O2 on bare Zn_ML/Ru(0001) (ε = -4.5%) by PET-MAD (a learned potential) → O2 dissociation energy barrier ΔE‡ 0.00 eV, O2 dissociative chemisorption energy -5.68 eV